TiSi2 [Fddd], interstitial N, with a the shortest axis and c the longest | PBEsol + defect scattering theory (remark: not checked against measurements) | residual resistivity in the dilute limit (averaged over directions): 13.0 μΩ cm per at.%
CuAl [C2/m], off-center F on Al's site, the 2d Al site, cell with β = 125° | RPBE + defect scattering theory (remark: not checked against measurements) | residual resistivity in the dilute limit (averaged over directions): 16.6 μΩ cm per at.%